Calculated properties

PET-OMAD-S (machine-learned potential) gives WGe2 (110) in #139 (9.4 Å thick) a surface energy γ of 1.68 J m⁻².
PBEsol predicts that the (100) surface of Hf2CN in C2/m (9.7 Å film) (remark: doubtful: it includes the strain energy of another functional's geometry) has a surface energy γ of 3.65 J m⁻².
PET-OMat-S (machine-learned potential) predicts that InRuZrMg (110) in #99 (9.3 Å thick) has a surface energy γ of 1.27 J m⁻².
LDA predicts that orthorhombic ZnGeN2 (100) in #33 (8.1 Å thick) has a surface energy γ of 1.97 J m⁻².
PBE predicts that rock-salt HfC (001) (7.0 Å thick) has a surface energy γ of 1.75 J m⁻². Experiment gives HfC (phase not stated) a mean surface energy of 1.825 J/m² (1773 K, multiphase equilibrium).
WC predicts that Y2O3 (0001) in #167 (7.5 Å thick) (remark: doubtful: it includes the strain energy of another functional's geometry) has a surface energy γ of 1.55 J m⁻². In the lab, Y2O3 (cubic, Ia-3) shows a mean surface energy of 1.66 J/m² (surface enthalpy).
LDA (VWN) gives NiCo (110) in #123 (3.5 Å thick) (remark: doubtful: it includes the strain energy of another functional's geometry) a surface energy γ of 3.00 J m⁻².
LDA predicts that the (11-20) surface of PbSnSTe in R3m (6.6 Å film) has a surface energy γ of 0.52 J m⁻².
PET-MAD-S 1.6+D3(BJ) (machine-learned potential) predicts that Sn2AuIrZr2 (11-20) in #160 (9.0 Å thick) has a surface energy γ of 1.98 J m⁻².
PBE gives Al2GaIn2Sb5 (100) in #44 (4.5 Å thick) a surface energy γ of 0.36 J m⁻².
PBEsol gives L10 PdNi (110) (9.4 Å thick) a surface energy γ of 2.12 J m⁻².
WC gives fcc Li (001) (15.1 Å thick) (remark: doubtful: it includes the strain energy of another functional's geometry) a surface energy γ of 0.51 J m⁻².
PBEsol gives the (11-20) surface of NiCo2Si6 in P-3m1 (7.5 Å film) a surface energy γ of 1.87 J m⁻².
PBEsol predicts that Sr2BaO3 (10-10) in #164 (12.8 Å thick) has a surface energy γ of 1.31 J m⁻².
PBEsol predicts that SrCl2 (100) in #58 (9.9 Å thick) has a surface energy γ of 0.26 J m⁻².
PET-MAD-S 1.6 (machine-learned potential) gives NaCl-type BaO (001) (11.2 Å thick) a surface energy γ of 0.43 J m⁻².
r2SCAN gives Hf5Sr (110) in #10 (11.1 Å thick) a surface energy γ of 1.27 J m⁻².
MACE-MPA-0 (machine-learned potential) predicts that rock-salt ScP (001) (10.6 Å thick) has a surface energy γ of 0.86 J m⁻².
PET-OMat-S+D3(BJ) (machine-learned potential) predicts that GaInN2 (010) in #26 (17.5 Å thick) has a surface energy γ of 1.73 J m⁻².
PBE gives GaRu2P (001) in #4 (9.7 Å thick) a surface energy γ of 1.64 J m⁻².
PBEsol predicts that the (11-20) surface of wurtzite CdTe in P63mc (11.5 Å film) has a surface energy γ of 0.25 J m⁻².
PBE gives the (100) surface of NbW2 in I4/mmm (6.4 Å film) a surface energy γ of 3.47 J m⁻².
PBEsol gives the (100) surface of CaNiZnP2 in I-4m2 (7.7 Å film) a surface energy γ of 0.96 J m⁻².
r2SCAN gives ZrSiSe (100) in #129 (9.0 Å thick) a surface energy γ of 1.69 J m⁻².